We ran r²SCAN+rVV10 on the reaction 1/2 F2(g) → F(surface) on Al(111) slab, initially bare, with F surface coverage of 14.5 atoms per square nanometre (lateral cell area of 0.83 nm²) (remark: this method missed its lab check; a rebuilt layer, which a real surface needn't reach) and found that its avg. reaction energy, zero to current coverage is -4.74 eV and its ΔEr averaged over the coverage interval starting at 10.9 nm⁻² and ending at this coverage is -4.98 eV. We ran HSE06//r²SCAN+rVV10 on the reaction Cl(surface) + 1/2 F2(g) → F(surface) + 1/2 Cl2(g) on partially F-substituted Si(111):Cl (one Cl per top Si atom, 7.8 Cl nm⁻² exchanged for F) (lateral cell area of 1.15 nm²) (remark: r2SCAN+rVV10 missed its lab check on metals) and found that its avg. reaction energy, zero to current coverage is -2.13 eV. When the reaction 1/2 Cl2(g) → Cl(surface) on Cu(111) slab, initially bare, with Cl surface coverage of 6.1 atoms per square nanometre (lateral cell area of 0.66 nm²) is calculated with r²SCAN+rVV10 (remark: this method missed its lab check), the avg. reaction energy, zero to current coverage is -2.34 eV and the ΔEr averaged over the coverage interval starting at 4.6 nm⁻² and ending at this coverage is -2.36 eV. When the reaction O(surface) + F2(g) → 2 F(surface) + 1/2 O2(g) on initially clean m-HfO2(001) after O → 2 F exchange at 2.8 O/nm² (rearranged structure) (lateral cell area of 1.05 nm²) is calculated with rev-vdW-DF2//r²SCAN+rVV10 (remark: not checked against measurements), the avg. reaction energy, zero to current coverage is -5.56 eV.